Within revPBE+D3(BJ), F substituting for O in Ba3BAsO3 in P63/mmc (16.7% F) (remark: doubtful) is found to have a net spin magnetization integrated over the cell of 0.000 Bohr magnetons and a max. atomic spin moment m<sub>s</sub> of 0.000 Bohr magnetons.